| compound | symmetry | case | functional | (001) out-of-plane strain [%] |
|---|---|---|---|---|
| ordered Ge₂.₅Si₀.₅N₄ | I-4 | (001) biaxial strain, ε = +1% | DFT (PBEsol) | -1.164 |
| Cs2AuF4 | I4/mmm | +2.4% biaxial strain in the (001) plane | DFT (PBEsol) | -1.478 |
| Zr₂TiHfO₈ | I-42m | (001) biaxial strain, ε = +1.5% | r2SCAN meta-GGA | -0.887 |
| Ruddlesden-Popper SnSr₂O₄ | I4/mmm | (001) biaxial strain, ε = -0.75% | DFT (PBE) | 0.491 |
| ZnK₃H₅ | I4/mcm | (001) biaxial strain, ε = -0.75% | DFT (PBEsol) | 0.478 |
| Al₂Ga₂PAs₃ | P-4m2 | (001) biaxial strain, ε = +1% | r2SCAN meta-GGA | -0.945 |
| ZnHg₂Te₃ | C2 | (001) biaxial strain, ε = +1% | DFT (PBE) | -0.614 |
| In₂Mn₆CN | P4/mmm | (001) biaxial strain, ε = -1% | DFT (PBEsol) | 0.589 |
| NiCo₂Si₆ | I4/mmm | (001) biaxial strain, ε = -2% | DFT (PBEsol) | 2.567 |
| Ti₂SrBaO₆ | I4mm | (001) biaxial strain, ε = +2.4% | r2SCAN meta-GGA | -2.173 |
| Ta2PbSiGe4 | P-42m | +2% biaxial strain in the (001) plane | DFT (PBE) | -2.760 |
| Gd2CuO4 | I4/mmm | +1.5% biaxial strain in the (001) plane | DFT (PBE) | -0.712 |
| FeCdTe₂ | P-4m2 | (001) biaxial strain, ε = +2% | DFT (PBE) | -2.725 |
| HgMnTe2 | P-4m2 | +0.75% biaxial strain in the (001) plane | DFT (PBE) | -1.025 |
| Ti₂ZrSr₃O₉ | P4/mmm | (001) biaxial strain, ε = +1.5% | DFT (PBE) | -0.772 |
| RbH8InN4 | P4/n | +1.5% biaxial strain in the (001) plane | DFT (PBEsol) | -1.171 |
| Na3NbO8 | I-42m | +1% biaxial strain in the (001) plane | DFT (PBE) | -1.055 |
| L10 FeNi | - | (001) biaxial strain, ε = +1% | DFT (PBE) | -0.977 |
| Nb₂PbBaO₆ | P4mm | (001) biaxial strain, ε = +1% | DFT (PBEsol) | -0.496 |
| Al₆Cu₂Ru | I4/mmm | (001) biaxial strain, ε = -1.5% | DFT (PBEsol) | 1.648 |
| Al₂Mo | I4₁/amd | (001) biaxial strain, ε = -1% | DFT (PBE) | 1.375 |
| BaSrZr2O6 | P4/mmm | +2% biaxial strain in the (001) plane | DFT (PBEsol) | -0.890 |
| PbYPS | P4/mmm | (001) biaxial strain, ε = +2.4% | DFT (PBE) | -0.631 |
| Mn3PtN | P-4m2 | -3.6% biaxial strain in the (001) plane | DFT (PBEsol) | 2.503 |